Calculated properties

compound & symmetry & case & functional & standard deviation of the hydrogen adsorption energy over the BEEF-vdW ensemble [eV] & standard deviation of the chlorine adsorption energy over the BEEF-vdW ensemble [eV] & σ$_{BEEF}$-vdW(ΔE$_{ads}$(H) − ΔE$_{ads}$(Cl)) [eV] \\
\hline
tetragonal Al$_{3}$Fe$_{4}$Si(101) surface & I4/mmm & slab: large & the study of adsorption in BEEF-vdW (on RPBE's structures) & 0.06 & 0.15 & 0.12 \\